Computed values

Compound; Symmetry; System; Theory; Lowest optical-branch frequency at the BZ center (negative for an imaginary mode) [1/cm]
Al3Ga2Sb2As3; Cm, No. 8; -; r2SCAN meta-GGA; 56.84
blue gold (AuIn2); -; -; HSE06 hybrid DFT; 113.2
Ba10LaEu; I4/mmm; -; MACE-MPA-0 (machine-learned potential); 13.40
N; C2/c, No. 15; at 8 GPa; HSE06+D3(BJ); 122.2